Crystal; Space group; Case; Theory; Remark; Result
rearranged form of bare monoclinic HfO2(001), then modified (O replaced by 2 F: 0.9 per nm²); -; recoil ejection of Hf from the surface, kick along the outward normal to the Hf atom, which has 5 Hf-O and 1 Hf-F bonds to the surface and lies 1.20 Å below the highest atom, 1.06 nm² cell at 0 K; HSE06 on r2SCAN geometries; not checked against measurements; frozen-atom removal energy (to take neutral Hf far away with every atom frozen) 24.74 eV
initially bare Al(111), then modified (added Cl: 4.8 per nm²); -; recoil ejection of AlCl from the surface, kick along the outward normal to the group fragment of 1 Al and 1 Cl as a whole with ligands that it shared with its neighbours, which has 9 Al-Al and 1 Cl-Al bonds to the surface and whose Al lies 5.60 Å below the highest atom, 0.83 nm² cell at 0 K; r2SCAN molecular dynamics; "this method missed its lab check on differences between elements' cohesive energies; a weaker kick already tears the group apart; it passes close to another atom; the threshold for a recoil of one of its atoms alone could be quite different"; threshold recoil energy (at which the Al leaves as Al2Cl4) 4.93 eV
interstitial Zr in amorphous W39Si23N38; -; largest interstitial voids as initial sites, relaxed, arithmetic mean over sites; RPBE on r2SCAN geometries; "the same calculation in r2SCAN missed its lab check; a learned potential made the glass; the glass settled further at some sites; single hops understate the barrier to diffusion"; "barrier of the easiest single hop 1.79 eV; solution energy at the easiest hop's saddle (against bulk Zr) 0.09 eV"
bare TiO2 anatase (101) surface; -; "surface O atom (bonded to 2 Ti, and to Ta of the adsorbate; 0.1 Å above the adsorbate-free surface's top heavy atom) beside intact adsorbed TaCl5, coverage 0.86 × 10¹⁴ cm⁻²"; r2SCAN on r2SCAN+rVV10 geometries; -; "Bader charge of O (ground state) -1.21 e; Bader charge of O (with the core hole, counting its charge) -0.78 e"
In_Hf near the a-HfO2/a-InGaZn4O7 interface; -; within a-HfO2, 6.0 Å beyond interface 2, first shell of 6 O; hybrid DFT (HSE06); "one site in one model; a metastable level; involves a charge at which the stack's own anions bond to each other; this method missed its lab check; includes rebonding"; mass-weighted displacement ΔQ between the charge states (+1/0) 6.6 amu^½ Å
amorphous In-Ga-O with In:Ga = 1:2; -; "O atom (bonded to 3 Ga; 3.08 Å from the defect) at interstitial H (charge -1; as H on metal; nearest metals Ga at 1.5 Å, In at 2.7 Å, Ga at 2.8 Å, Ga at 3.5 Å and Ga at 3.6 Å)"; DFT (r2SCAN); "not checked against measurements; a learned potential made the glass; usually not the lowest form at this charge; includes a lasting rearrangement of the glass; without the cell's charged background, about 0.2 eV higher per unit of positive charge; with the core hole its sign may differ"; "initial-state O 1s binding-energy shift (relative to its element's mean in the defect-free film) 0.02 eV; initial-state O 1s binding-energy shift (relative to the same atom without the defect) -0.20 eV"
decomposition of surface-bound Si2Cl6 to 2 surface-bound SiCl3 fragments on cobalt/silicon-terminated CoSi2(110); -; -; harmonic transition-state theory on rev-vdW-DF2; "this method missed its lab check on barriers; DFT didn't follow the whole path"; "log10 of the forward rate constant in s⁻¹ (200 °C) 8.3; log10 of the forward rate constant in s⁻¹ (300 °C) 9.0; log10 of the forward rate constant in s⁻¹ (400 °C) 9.4; log10 of the backward rate constant in s⁻¹ (300 °C, per site at unit coverages) -5.4; log10 of the reaction probability per collision from the gas (300 °C) -3.4"
a shorted capacitor of tetragonal (P4mm) BaTiO3 (001) between Al(001) electrodes; -; 16 cation planes thick, ending in TiO2 below and BaO above, fcc Al strained to fit the film, started as one domain, polarized toward the top interface, polarity named as it started, at the interface that the polarization points away from; r2SCAN+rVV10; "not checked against measurements; the film split into two opposed domains, so its polarization and field are only means; an electrode reconstructed"; "distance from the film's outermost cations to the electrode's first plane 2.11 Å; buckling of the electrode's first plane 0.00 Å; Bader charge of the nearer half of the electrode 6.26 e/nm²; mean Bader charge of the film's outermost O -1.47 e; greatest height of the film's O beyond its outermost cations 0.23 Å"
indium phosphide; -; mercury on the indium site (HgIn), charge -1, atom: P with 3 In at 2.53 Å and 1 Hg at 2.54 Å, 2.5 Å from the defect; PBEsol ΔSCF on r2SCAN geometries; "such values missed their lab check, which had only other elements; one k-point can split like atoms by about 0.3 eV"; core-level P 2p binding-energy shift (relative to the perfect crystal) -0.39 eV
bulk solid Y2O3; Ia-3; etch reaction 1/2 Y2O3(s) + 3 HCl(g) + 2 pyridine(g) → YCl3(py)2(g) + 1.5 H2O(g) (py = pyridine); rev-vdW-DF2//r2SCAN+rVV10; only r2SCAN+rVV10 has a lab check's verdict; overall reaction energy per atom removed -1.55 eV
amorphous Ga-Zn-O with Ga:Zn = 1:5; -; "O atom (bonded to 1 Ga and 3 Zn; 2.51 Å from the defect) at interstitial H (charge -1; as H on metal; nearest metals Zn at 1.6 Å, Zn at 1.8 Å, Zn at 3.0 Å, Zn at 3.0 Å and Zn at 3.2 Å)"; DFT (r2SCAN); "such values missed their lab check; a learned potential made the glass; usually not the lowest form at this charge; the sign means little, as η is near 1"; "quadrupole coupling C_Q of ¹⁷O -1.91 MHz; field-gradient asymmetry η 0.90"
one HF molecule on free-standing graphene containing a divacancy with 4 N atoms substituted at its rim; -; -; RPBE-D3(0) on r2SCAN+rVV10 geometries; "r2SCAN+rVV10 missed its lab check on the few such cases measured; partly strain, at r2SCAN+rVV10's lattice constant"; "energy relative to the free gas (at the transition state for passing through) 3.12 eV; barrier to pass through the sheet from its physisorption well 3.74 eV"
GaN(0001) with an overlayer of Al2O3; -; "N atom (bonded to 3 N at 1.52 to 1.54 Å; 0.2 Å from the defect's centre; 6.0 Å into the GaN from the interface at the Ga face (0001) of GaN) at a Ga vacancy (charge +3; 6.1 Å into the GaN from the interface at the Ga face (0001) of GaN) in a stack"; r2SCAN ΔSCF on HSE06 geometries; "atoms' shifts narrowly missed their lab check; one small model of the interface; the glass has partly ordered; atoms move off their sites"; core-level N 1s binding-energy shift (relative to the same atom without the defect) 4.95 eV
single Al adatom at a triangular-microfacet step edge (B step) on the (0001) face of Re; -; -; transition-state theory on PBEsol with r2SCAN+rVV10's prefactor; the same calculation in r2SCAN+rVV10 missed its lab check on barriers; "rate per path of hopping along the step's foot (25 °C) 5.3e+06 s⁻¹; rate per path of hopping along the step's foot (100 °C) 7.9e+07 s⁻¹; rate per path of hopping along the step's foot (250 °C) 1.7e+09 s⁻¹; rate per path of hopping along the step's foot (400 °C) 9.6e+09 s⁻¹"
gaseous GaMe2(NiPr2); -; name: (diisopropylamido)dimethylgallium; binary-encounter-Bethe (BEB) theory on G0W0 levels//ωB97X-D3(BJ); not checked against measurements; "total electron-impact ionization cross section at 8 eV 0.0140 Å²; total electron-impact ionization cross section at 10 eV 0.405 Å²; total electron-impact ionization cross section at 12 eV 1.23 Å²; total electron-impact ionization cross section at 15 eV 4.19 Å²; total electron-impact ionization cross section at 20 eV 11.1 Å²; total electron-impact ionization cross section at 30 eV 20.8 Å²"
Al vacancy near the SiO2/polar-Al0.25Ga0.75N interfaces; -; Al0.25Ga0.75N side of interface 2, the N-face (000-1) of Al0.25Ga0.75N facing SiO2, 3.9 Å in, 4 N neighbours; TASK; "one site in one model; the defect moves or rebonds away from this site; not converged with the cell's size; a broken-symmetry spin state; the same calculation in HSE06 missed its lab check"; "effective correlation energy U (charge +2) -0.65 eV; effective correlation energy U (charge +1) 0.04 eV"
O vacancy near the interface of Hf0.5Zr0.5O2/SiO2 on the (001) surface of Si; -; 1.6 Å into the amorphous SiO2 from interface 2, the first interface of SiO2 with Hf0.5Zr0.5O2, at a site bonded to 2 Si; HISS; "one site in one model; shallow levels aren't counted"; stable charge across the gap of Si 0.00 e
bare Au(111) following oxygen adsorption, 4.6 × 10¹⁴ cm⁻² O added; -; removal of one surface atom as AuO(g), 0.87 nm^2 surface supercell; RPBE//r2SCAN+rVV10; "not checked against measurements; a rebuilt layer, which a real surface needn't reach; an upper bound"; removal energy (at the easiest site found, with any ligands taken from the surface) 2.50 eV
α-cristobalite SiO2(101) with 4.9 single silanols per nm²; -; "etch step (*NH)3SiF + HF(g) + HF(g) → (*NH)2SiF2 + *NH2 + HF(g) (HF breaking the Si-N back bond, with a second HF as the proton's relay; NH in place of three of the site's O neighbours), 1.63 nm² cell"; ωB97M-V//r2SCAN+rVV10; "not checked against measurements; a better way to the gas may need less"; desorption energy of the gaseous product 0.47 eV
Si2N2O; Cmc21; B on Si's site next to C on N's site, charge -1, spin 1/2, about C1 symmetry, nucleus: N with 3 Si at 1.72 to 1.73 Å, 2.83 Å from the atom with the most spin; hybrid DFT (HSE06); -; net p spin on the atom (in its PAW sphere) 0.017 electrons
β-phase Si3N4(10-10) with 4.5 nm⁻² NH2 and 4.5 nm⁻² NH, with 4.5 nm⁻² NH2 exchanged for F; -; reaction NH2(surface) + 1/2 F2(g) → F(surface) + 1/2 N2(g) + H2(g), 1.32 nm^2 surface supercell; r2SCAN+rVV10; not checked against measurements; mean reaction energy (from zero up to this coverage) -2.85 eV
amorphous Ga-Zn-O with Ga:Zn = 5:1; -; "O atom (of a hydroxyl; neighbours Ga at 1.88 Å (which has 4 O), Ga at 1.91 Å (5 O); H at 0.997 Å; 1.0 Å from the defect) at interstitial H (charge +1; as a hydroxyl; nearest metals Ga at 2.5 Å, Ga at 2.6 Å, Ga at 2.6 Å, Ga at 2.7 Å and Ga at 3.3 Å)"; HSE06 ΔSCF on r2SCAN geometries; "a learned potential made the glass; includes a lasting rearrangement of the glass; without the cell's charged background, about 0.2 eV higher per unit of positive charge"; core-level O 1s binding-energy shift (relative to its element's mean in the defect-free film) 1.05 eV
amorphous In-Ga-O with In:Ga = 1:5; -; "Ga atom (bonded to 5 O; 3.71 Å from the defect) at an O vacancy holding one H (charge +1; as H on metal; the missing O was bonded to 3 Ga; nearest metals Ga at 2.0 Å, Ga at 2.1 Å, Ga at 2.2 Å, In at 3.5 Å and In at 3.7 Å)"; HSE06 on r2SCAN geometries; "such values missed their lab check; a learned potential made the glass"; quadrupole coupling C_Q of ⁷¹Ga 13.7 MHz
Sb_5 cluster on a 1T-SnS2 monolayer; -; most stable structure located, not reacted with the substrate; r2SCAN+rVV10; this method missed its lab check; "binding energy per atom against isolated adatoms (positive if bound) 1.55 eV; energy to detach one atom as an isolated adatom 1.36 eV; binding energy per atom against free atoms (positive if bound) 2.34 eV; energy to split into adsorbed clusters of 3 and 2 atoms 2.40 eV"